Calculations on Al on Hf's site next to Y on Hf's site in HfZrO4 (Pc) (polar orthorhombic phase, Hf and Zr in alternate (001) planes, charge -2, atom: Al with 6 O at 1.90 to 2.05 Å, part of the defect) with r2SCAN ΔSCF (remark: such values missed their lab check, which had only other elements) yield an Al 2p core-level binding energy shift relative to substitutional Al on the Hf site in charge state -1 of -0.24 eV, an initial-state term of ΔE_B(Al 2p) (reference: Al on the Hf site, defect charge -1) of -0.25 eV and a final-state component of the Al 2p CLS (vs. Al_Hf with q = -1) of 0.01 eV.

Calculations on the aqueous reaction of OH⁻ and N(CH3)4⁺ with Si(OH)2F-NHSiH3 (a model cluster for Si3N4) that breaks the Si–N bond (with 3 extra water molecules treated explicitly, 1 mol L⁻¹ preassembled etchant, via an associative pathway) with r2SCAN-D4/SMD//B3LYP-D4 (remark: this method missed its lab check) yield a relative Gibbs energy of TS4 (Si-N bond breaking, 25 °C, separated reactants set to zero) of -6.7 kJ mol⁻¹ and a Gibbs free energy of the product complex relative to the separated reactants at 25 °C of -57.4 kJ mol⁻¹.

Calculations on cyclo[C(CH2CH3)CH2CH2CH2CH]* + * → cyclo[C(CH2CH3)CH2CH2CHCH]* + H* over Ir(100) with harmonic transition-state theory on rev-vdW-DF2 (remark: this method missed its lab check on barriers) yield a base-10 logarithm of the forward reaction rate constant in s⁻¹ at 200 °C of 10.0, a base-10 logarithm of the forward reaction rate constant in s⁻¹ at 300 °C of 10.5, a base-10 logarithm of the forward reaction rate constant in s⁻¹ at 400 °C of 10.9, a 300 °C reverse rate constant per site at unit coverages, log10(k/s⁻¹) of 5.4 and a log10 of the reactive sticking probability at 300 °C of 0.0.

Calculations on an O atom (bonded to 3 In; 3.09 Å from the defect) at an O vacancy (charge 0; the missing O was bonded to 3 In and 1 Ga; nearest metals Ga at 1.6 Å, In at 2.1 Å, In at 2.3 Å, In at 2.6 Å and In at 3.2 Å) in non-crystalline In-Ga oxide of metal composition In:Ga = 1:1 with LAK on r2SCAN geometries (remark: such values missed their lab check; a learned potential made the glass) yield a ¹⁷O quadrupolar coupling constant C_Q of 5.73 MHz.

Calculations on the reaction O-AlEt2* + H → O-AlEt* + C2H6 (ligand's removal by a hydrogen atom; following O-H* + AlEt3 → O-AlEt2* + C2H6; the grafted Al is bonded to one O and one OH of the surface) on SiO2(101) (α-cristobalite, 4.9 single silanols/nm²) (computational cell spanning 1.63 nm^2) with transition-state theory on r2SCAN+rVV10 (remark: not checked against measurements) yield a log10 of the pseudo-first-order rate constant (s⁻¹) for reaction of a free site with the gas at 1 Torr and 100 °C of -5.4, a log10 of the pseudo-first-order rate constant (s⁻¹) for reaction of a free site with the gas at 1 Torr and 200 °C of -3.0, a log10 of the pseudo-first-order rate constant (s⁻¹) for reaction of a free site with the gas at 1 Torr and 300 °C of -1.5 and a log10 of the pseudo-first-order rate constant (s⁻¹) for reaction of a free site with the gas at 1 Torr and 400 °C of -0.4.

Calculations on the reaction GeH3SiH3(g) → GeH2SiH3* + H* (dissociative adsorption) at facing atoms of two dimer rows (bare Si and bare Si) on clean Si(001)-2×1 (2.36 nm² cell) with r2SCAN+rVV10 (remark: not checked against measurements) yield a ΔE_ads of the pre-reaction complex (negative when bound) of -0.74 eV.

With HSE06 (partly with r2SCAN force constants) + T-matrix and Boltzmann transport, we obtain for Ir on C's site in 4H-SiC (P63mc) (4H polytype, quasi-cubic (k) C site, charge -1, Ir relaxed off the site, no free-carrier scattering, 1e20 defects/cm³, averaged over directions) (remark: the same calculation in r2SCAN missed its lab check on dopants that give free carriers; the defect's scattering is probably a little low; from a small supercell, whose images affect the defect strongly) a phonon heat conductivity at a temperature of 200 K of 152 W/mK, a phonon heat conductivity at a temperature of 400 K of 95.4 W/mK and a phonon heat conductivity at a temperature of 600 K of 73.1 W/mK.

Calculations on the reaction MoH2Cp2* + O* → MoH2(Cp)* + cyclo[CH(O)CHCHCHCH]* on Mo(110) precovered with 6.8 O per nm² (1.75 nm² cell) with optB88-vdW//rev-vdW-DF2 (remark: the same calculation in rev-vdW-DF2 missed its lab check on clean surfaces' barriers; an adsorbate's ring lies on the surface, and has nearly left its metal; the barrier may be far too high, as the path may not begin at the reactant's lowest pose; the barrier may be too low, as DFT didn't follow the whole path; DFT didn't follow the whole path) yield an E_TS − E_IS, with the reactants adsorbed separately as the initial state of 1.71 eV.

Calculations on MoCl5 adsorbed on bare bixbyite-structured In2O3(111) (molecularly adsorbed at 0.56 per nm²) with r2SCAN+rVV10 (remark: partly dissociated, with a bond stretched by over 18%; at best metastable, as a reacted form is lower in r2SCAN+rVV10; a bond of the surface opens) yield a deformation energy of the surface of 2.51 eV, an adsorbate distortion energy of 2.29 eV, a ΔE_int of the deformed adsorbate and slab of -7.93 eV, a dispersion component of the adsorption energy from the nonlocal correlation functional of -0.59 eV, a change in zero-point vibrational energy on adsorption of 0.03 eV and a highest adsorbate harmonic frequency of 752 cm⁻¹.

Calculations on the reaction Rh(C2H4)2(Cp)* → Rh(C2H4)(Cp)* + C2H4* on Rh(100) with harmonic transition-state theory on rev-vdW-DF2 (remark: this method missed its lab check on barriers; a bond is so stretched that an adsorbate may be little more than its pieces; a pose with a barely broken bond is lower; an earlier saddle may be higher) yield a 300 °C reverse rate constant per site at unit coverages, log10(k/s⁻¹) of 3.7.

With RPBE, we obtain for WNi4 (I4/m) (remark: not checked against measurements) an electron-phonon coupling parameter of 0.223, a transport e-ph coupling strength in the a direction, λ_tr,a of 0.271, a transport electron-phonon coupling strength λ_tr for current along c of 0.278 and an Allen-Dynes logarithmic average phonon frequency of 20.3 meV.

Calculations on the reaction Ta(CH3)2(NH3)Cl2* → Ta(CH3)(NH3)Cl2* + CH3* on N-terminated ε-TaN(10-11) with harmonic transition-state theory on r2SCAN+rVV10//rev-vdW-DF2 (remark: the same calculation in rev-vdW-DF2 missed its lab check on barriers) yield a 300 °C reverse rate constant per site at unit coverages, log10(k/s⁻¹) of -1.0.